Computed values

Compound  System  Functional  Remark  Stable charge with the Fermi level at the VBM of 4H-SiC [e]  Stable charge with the Fermi level at the CBM of 4H-SiC [e]
near-interface Si_C centre for SiO2 on the polar faces of 4H-SiC, interface model 3  in 4H-SiC at a depth of 3.8 Å from its Si-face (0001) interface with SiO2 (no. 1), 4 Si in the site's first shell  HSE06  one site in one model; shallow levels aren't counted  1  0.00